At the HSE level, Ta5Au [C2/m] shows a computed band gap of 0.00 eV. According to evGW0@PBEsol, HfPt4S10 [C2/m] (on the lattice of HfSn4S10) has a computed minimum direct energy gap of 2.047 eV.